{"formula": "HfCoSn", "sg": "P-62m", "xc": "DFT (r2SCAN)", "mass per unit volume [g/cm^3]": 11.44, "energy relative to competing phases [meV per atom]": 13, "cohesion energy [eV/atom]": 5.16, "DOS(EF) [per eV per atom]": 0.21}
{"formula": "FeCoP2", "sg": "Pmc21, no. 26", "xc": "DFT (r2SCAN)", "mass per unit volume [g/cm^3]": 6.57, "energy relative to competing phases [meV per atom]": 1, "cohesion energy [eV/atom]": 4.52, "DOS(EF) [per eV per atom]": 0.26}
{"formula": "NbCoP", "sg": "Pnma", "xc": "DFT (r2SCAN)", "mass per unit volume [g/cm^3]": 7.99, "cohesion energy [eV/atom]": 5.73, "DOS(EF) [per eV per atom]": 0.44}
{"formula": "LiCuO2", "sg": "Fd-3m", "xc": "DFT (r2SCAN)", "mass per unit volume [g/cm^3]": 4.98, "energy relative to competing phases [meV per atom]": -45, "cohesion energy [eV/atom]": 4.05}